| Compound | Space group | System | Method | Remark | Elastic strain energy [meV/atom] |
|---|---|---|---|---|---|
| Cu2BaP2 | No. 129 | +3% biaxial strain in the (001) plane, other dimensions held | r²SCAN | doubtful | 17.82 |